First-principles data

According to r²SCAN, Ac2SiO5 (P2_1/c) has an energy to separate out SiO2 as a solid phase of 1.67 eV per formula unit of SiO₂.